Within HSE06, ilmenite-type ZnGeO3 (R-3) is found to have a κ_lat (a axis, 300 K, HSE06 BTE) of 10.04 W/mK, a b-axis lattice thermal conductivity at room temperature (HSE06, phonon BTE) of 10.04 W/mK, a HSE06 κ_ph(300 K) along the crystallographic c axis from the Peierls–Boltzmann equation of 6.23 W/mK, a mean free path above which phonons carry half of the heat at room temperature (Boltzmann transport, HSE06) of 36.1 nm, a direction-averaged LTC in the isotopically pure limit at room temperature (phonon BTE at the HSE06 level) of 8.91 W/mK and a 4ph share of the total scattering rate of heat-carrying phonons at room temperature (HSE06 phonon BTE) of 11.5 %.
Within HSE06, Ba2CaP2 (P2_1/c) is found to have a κ_lat (a axis, 300 K, HSE06 BTE) of 0.77 W/mK, a b-axis lattice thermal conductivity at room temperature (HSE06, phonon BTE) of 0.93 W/mK, a HSE06 κ_ph(300 K) along the crystallographic c axis from the Peierls–Boltzmann equation of 0.91 W/mK, a mean free path above which phonons carry half of the heat at room temperature (Boltzmann transport, HSE06) of 11.1 nm, a direction-averaged LTC in the isotopically pure limit at room temperature (phonon BTE at the HSE06 level) of 0.87 W/mK and a 4ph share of the total scattering rate of heat-carrying phonons at room temperature (HSE06 phonon BTE) of 10.2 %.
N4WZn3 (Pmn2_1) was studied in HSE06, where its κ_lat (a axis, 300 K, HSE06 BTE) equals 36.26 W/mK, its b-axis lattice thermal conductivity at room temperature (HSE06, phonon BTE) equals 32.81 W/mK, its HSE06 κ_ph(300 K) along the crystallographic c axis from the Peierls–Boltzmann equation equals 40.81 W/mK, its mean free path above which phonons carry half of the heat at room temperature (Boltzmann transport, HSE06) equals 223.2 nm, its direction-averaged LTC in the isotopically pure limit at room temperature (phonon BTE at the HSE06 level) equals 40.55 W/mK and its 4ph share of the total scattering rate of heat-carrying phonons at room temperature (HSE06 phonon BTE) equals 7.7 %.
Within HSE06, dolomite-type B2MgO6Sn is found to have a κ_lat (a axis, 300 K, HSE06 BTE) of 15.94 W/mK, a b-axis lattice thermal conductivity at room temperature (HSE06, phonon BTE) of 15.94 W/mK, a HSE06 κ_ph(300 K) along the crystallographic c axis from the Peierls–Boltzmann equation of 10.73 W/mK, a mean free path above which phonons carry half of the heat at room temperature (Boltzmann transport, HSE06) of 51.5 nm, a direction-averaged LTC in the isotopically pure limit at room temperature (phonon BTE at the HSE06 level) of 14.85 W/mK and a 4ph share of the total scattering rate of heat-carrying phonons at room temperature (HSE06 phonon BTE) of 3.2 %.
Within HSE06, platinum(II) sulfate (C2/c) is found to have a κ_lat (a axis, 300 K, HSE06 BTE) of 14.11 W/mK, a b-axis lattice thermal conductivity at room temperature (HSE06, phonon BTE) of 9.83 W/mK, a HSE06 κ_ph(300 K) along the crystallographic c axis from the Peierls–Boltzmann equation of 12.13 W/mK, a mean free path above which phonons carry half of the heat at room temperature (Boltzmann transport, HSE06) of 72.0 nm, a direction-averaged LTC in the isotopically pure limit at room temperature (phonon BTE at the HSE06 level) of 11.88 W/mK and a 4ph share of the total scattering rate of heat-carrying phonons at room temperature (HSE06 phonon BTE) of 22.3 %.
HgRb2SnTe4 (I-42m) was studied in HSE06, where its κ_lat (a axis, 300 K, HSE06 BTE) equals 0.31 W/mK, its b-axis lattice thermal conductivity at room temperature (HSE06, phonon BTE) equals 0.31 W/mK, its HSE06 κ_ph(300 K) along the crystallographic c axis from the Peierls–Boltzmann equation equals 0.89 W/mK, its mean free path above which phonons carry half of the heat at room temperature (Boltzmann transport, HSE06) equals 11.4 nm, its direction-averaged LTC in the isotopically pure limit at room temperature (phonon BTE at the HSE06 level) equals 0.51 W/mK and its 4ph share of the total scattering rate of heat-carrying phonons at room temperature (HSE06 phonon BTE) equals 14.8 %.
Cd2GeP4Sn (I-4) was studied in HSE06, where its κ_lat (a axis, 300 K, HSE06 BTE) equals 15.85 W/mK, its b-axis lattice thermal conductivity at room temperature (HSE06, phonon BTE) equals 15.85 W/mK, its HSE06 κ_ph(300 K) along the crystallographic c axis from the Peierls–Boltzmann equation equals 14.91 W/mK, its mean free path above which phonons carry half of the heat at room temperature (Boltzmann transport, HSE06) equals 376.9 nm, its direction-averaged LTC in the isotopically pure limit at room temperature (phonon BTE at the HSE06 level) equals 16.26 W/mK and its 4ph share of the total scattering rate of heat-carrying phonons at room temperature (HSE06 phonon BTE) equals 13.0 %.
NSY2 (R-3m) was studied in HSE06 (remark: without scattering by electrons; metallic, and in good metals electrons carry most of the heat; the lattice part leaves out scattering by electrons, so may be too high), where its κ_lat (a axis, 300 K, HSE06 BTE) equals 17.51 W/mK, its b-axis lattice thermal conductivity at room temperature (HSE06, phonon BTE) equals 17.51 W/mK, its HSE06 κ_ph(300 K) along the crystallographic c axis from the Peierls–Boltzmann equation equals 17.44 W/mK, its direction-averaged LTC in the isotopically pure limit at room temperature (phonon BTE at the HSE06 level) equals 17.56 W/mK and its largest eigenvalue of the κ_l tensor at room temperature (HSE06 + BTE) equals 17.51 W/mK.